First-principles data

Formula; Symmetry; Theory; ΔHf [eV/atom]; experiment
Ta3Zn; Pm-3n, #223; r2SCAN; 0.06; -
KNO3; Pmmn, #59; r2SCAN+rVV10; -1.11; KNO3 (orthorhombic, Pnma): formation enthalpy -1.03 eV/atom
MnP-type WP; Pnma, #62; r2SCAN; -0.39; -
Mg8B12O25Te; P-43m; r2SCAN; -2.65; -
Ga3AsS3; Pc, #7; r2SCAN+rVV10; -0.70; -
Ta3Ir4Ga; C2/m, #12; LDA; -0.54; -
LaCdPSe; P3m1, #156; r2SCAN+rVV10; -1.31; -
Na2HfTe3; C2/c; r2SCAN+rVV10; -1.09; -